r²SCAN+rVV10 predicts that a cubic Na2S(110)/orthorhombic Ba2ZnAs2(010) junction has a work of separation of 0.448 J/m², a shortest distance across of 3.06 Å and an interface dipole of -0.0405 eV.

r²SCAN+rVV10 predicts that a cubic ZnTe(111)B/hexagonal MnTe(0001) junction has a work of separation of 0.310 J/m², a shortest distance across of 2.66 Å and an interface dipole of 0.756 eV.

r²SCAN+rVV10 gives a monoclinic Pd5B2(100)/hexagonal WSe2(0001) junction (remark: this method failed a lab check: work of separation) a work of separation of 1.06 J/m².

r²SCAN+rVV10 predicts that a hexagonal TiB2(0001)/inverse perovskite Ti3InN(111) junction, lattice match 2 has a work of separation of 7.36 J/m², a shortest distance across of 2.32 Å and a contact potential of 1.72 eV.